Q: What does r²SCAN give for Pd8Ag [I4/mmm, No. 139]?
A: The G is 51.5 GPa, the Young's modulus (Y) is 140 GPa, the lateral contraction ratio ν is 0.36, the mass per unit volume is 11.7 g/cm3, the bulk modulus −V(∂P/∂V) is 171 GPa and the AU is 1.3.